EAM (force field) run on intermetallic Ti2Ag (I4/mmm), uniaxial [100] strain of +2%, laterally clamped (remark: without LO-TO splitting) finished: top zone-centre optical mode = 235 cm-1
PBEsol on HSE06 bands + SOC run on magnesium cadmium zinc sulfide (MgCdZnS3) (P3m1), biaxially strained by -3.6% in the (0001) plane finished: electron mobility (directional average, 300 K) = 317.6 cm² V⁻¹ s⁻¹, average electron mobility in the strained plane at 300 K = 293.5 cm² V⁻¹ s⁻¹, electron mobility μ_e normal to the strain plane at 300 K = 365.8 cm² V⁻¹ s⁻¹, μ_p at 300 K (isotropic average) = 16.33 cm² V⁻¹ s⁻¹, mean in-plane hole mobility at 300 K (plane of strain) = 24.05 cm² V⁻¹ s⁻¹, hole mobility μ_h normal to the plane of strain at 300 K = 0.886 cm² V⁻¹ s⁻¹
hybrid DFT (HSE06) run on NiSc2SiO6 (R-3) finished: volume = 9.8 Å³ per atom
DFT (r2SCAN) run on Ba3SrZn2Bi2Sb2 (Pm) finished: calculated energy gap = 0.00 eV
r2SCAN+rVV10 run on Hg3Mn3Se4Te2 (P3m1) (remark: not the ground state) finished: calculated energy gap = 0.00 eV
PET-OMat-S (machine-learned potential) run on titanium vanadium carbide (TiV2C2) (C2/m) finished: volume = 11.1 Å³ per atom
PET-MAD-S 1.6 (machine-learned potential) run on barium indium oxide (Ba3In2O6) (I4/mmm), under +4.5% shear between [110] and [001] finished: ΔE vs. the undeformed cell = 4.758 meV atom⁻¹, stress in shear = 1.951 GPa
MACE-MPA-0 (machine-learned potential) run on cubic spinel MgV2O4, biaxially strained by +3% in the (001) plane (remark: not the ground state) finished: lowest zone-center optical phonon frequency (negative if imaginary) = 65.77 cm-1